## GeSSe (space group Cc)
GGA-PBEsol results
energy relative to the I212121 order: -0.106 meV/atom

## SnSSe (space group C2), C2 order
r2SCAN meta-GGA results
energy relative to the I212121 order: 1.212 meV/atom